InTa5Hf2 (P4/mmm) was studied in DFT (r2SCAN), where its crystal density equals 14.72 g/cm³, its energy of cohesion equals 6.92 eV atom⁻¹ and its total density of states (TDOS) at E_F equals 1.04 per eV per atom.